Computed values

With r2SCAN, we obtain for a self-trapped hole (STH) in AgAlP₂S₆ in Fdd2, #43 an energy gain upon self-trapping of 0.26 eV, a trap level above the valence band edge of 0.78 eV and a lattice distortion energy of 0.52 eV. With r2SCAN, we obtain for TiCoSi(001) surface in Pnma, #62 (Ti-terminated, with Si beneath) a vertical relaxation of surface titanium (negative towards the centre of the slab) of -0.26 Å.